Formula, Space group, Case, Theory, Result, observed
Ti6AlGe, P-6m2, -, r2SCAN, ΔEf -0.36 eV/atom, -
MgAg5Al2, Fmm2, (1 0 1) facet, r2SCAN, specific surface energy 0.95 J m-2, -
Ca3Zn3Ga2, Cmcm, -, r2SCAN, photon-energy span of the hyperbolic band 0.00 eV; C* 6; L* colour parameter 82.2; a* -1; b* (yellowness/blueness) 6; smallest principal plasma frequency ħω_p 2.51 eV, -
In, Fm-3m, (311) surface, r²SCAN+rVV10, E_vac − EF 4.04 eV, In (I4/mmm): work function 4.16 eV
Zn3Te2Se, Cc, -, Boltzmann equation in r²SCAN, "wave-like tunneling fraction of the lattice thermal conductivity at room temperature from the Boltzmann transport equation with r2SCAN 1.61 %; lattice thermal conductivity anisotropy ratio κ_max/κ_min at room temperature (BTE, r2SCAN) 1.13; 300 K lattice thermal conductivity (LTC) in the lowest-κ direction from r2SCAN Boltzmann transport calculations 9.80 W/m-K; mean relative phonon linewidth at room temperature (BTE, r2SCAN) 0.91 %; orientationally averaged κ_lat at room temperature from r2SCAN 10.5 W/m-K", -
La3CS2, C2/m, (1 0 -1) facet, r2SCAN, specific surface energy 0.64 J m-2, -
ZrMoAl, Imma, -, r2SCAN, volume 17.9 Å³/atom, -
Ti3Sn7O20, Cmmm, -, "Meep, on r²SCAN with the gap of HSE06", 248 nm extinction ratio as a wire-grid polarizer 19.5 dB; optical transmission through the wire-grid polarizer (WGP) at 248 nm 54 %, -
TlIn3Se4, I422, (1 1 0) facet, r²SCAN+rVV10, ionisation energy 4.50 eV, -
BaTeO3, P21/m, -, r²SCAN+rVV10, total magnetic moment per atom 0.00 μ_B/atom, -
Lu2UO6, P321, -, HSE06, computed minimum vertical gap between the valence and conduction bands 3.93 eV, -
Lu6PtBi2, P-62m, (21-30) surface, r2SCAN, specific surface energy 0.99 J m-2, -
Zn2SiTe4, I-42m, -, HSEsol, ε(0) 9.9, -
CuNiO2, C2/m, -, "HSE06, on the structure from r²SCAN+U", high-frequency dielectric constant 5.52, -
NdZrH4, P4/mmm, -, r2SCAN, "electrical resistivity due to phonon scattering at room temperature in the direction of highest conductivity, calculated with r²SCAN 17.48 μΩ-cm", -
BaAg8Al4, I4/mmm, (1 1 0) facet, r2SCAN, specific surface energy 0.83 J m-2, -